Calculated properties

MS-B86bl run on rhombohedral Sn₂AuSb (R3m), neutral missing gold atom, 28-atom cell finished: density of states within about 0.4 eV of the Fermi level = 0.497 states/eV per atom
r²SCAN run on HfWN (P3m1), neutral W-on-Hf antisite, 27-atom cell, from the pure elements finished: formation energy = 2.39 eV
PET-MAD-S 1.6+D3(BJ) (machine-learned potential) run on SnGeSSe3 (Cm) finished: bulk modulus = 38 GPa
PBEsol+DMFT run on tetragonal CrRb₂H₅ (P4/mmm), cadmium-for-chromium substitution, 1 in 4 (remark: not the ground state) finished: largest lasting moment of a d shell in the paramagnet = 3.353 μB, largest instantaneous moment of a d shell = 3.525 μB
GGA-PBEsol run on Zr3Ti5N8 (F222), C substituting for N (site 2 of 5), 1 in 16 finished: substitution energy = 1.80 eV
DFT-LDA run on Cd3HgS3Se (Cm), Ga substituting for Hg, 1 in 4 (remark: doubtful: it includes the strain energy of another functional's geometry) finished: substitution energy = -0.23 eV
EAM (force field) run on orthorhombic AgPt (Pmmn) finished: volume = 15.5 Å³/atom
PET-OMat-S (machine-learned potential) run on Ta3Nb4Mo (Im-3m) finished: formation energy = -0.01 eV/atom
GGA-PBEsol run on Hf3Zr3TaN8 (R-3m), neutral Ta-on-Zr antisite, 30-atom cell finished: density of states within about 0.4 eV of the Fermi level = 0.307 states/eV per atom
HSE12s run on cubic Sn₃SrBa₄O₁₂ (Im3̄m), neutral barium self-interstitial, 40-atom cell finished: density of states within about 0.4 eV of the Fermi level = 0.506 states/eV per atom
r²SCAN run on tetragonal ZnRhMg (I4mm), aluminum-for-zinc substitution, 1 in 9 finished: density of states within about 0.4 eV of the Fermi level = 0.273 states/eV per atom
rVV10 run on trigonal ZnPbTe₂ (P3m1) (remark: without LO-TO splitting) finished: highest zone-center phonon frequency = 194 cm-1
HSE run on tetragonal ZnLa₂N₂ (I4/mmm), gallium-for-zinc substitution, 1 in 5 finished: density of states within about 0.4 eV of the Fermi level = 0.183 states/eV per atom
r²SCAN run on tetragonal V₇Ge (I4/mmm), neutral antisite germanium on the vanadium sublattice (site 2 of 3), 32-atom cell, Ge-rich finished: formation energy = -1.67 eV
r2SCAN+SOC run on trigonal Sn₈Ge₇Si (P3m1) (remark: doubtful) finished: density of states within about 0.4 eV of the Fermi level = 0.121 states/eV per atom
GGA-PBEsol run on Pb3SnSe2Te2 (Cm), (010) surface, 8.8 Å film finished: surface energy = 0.32 J/m2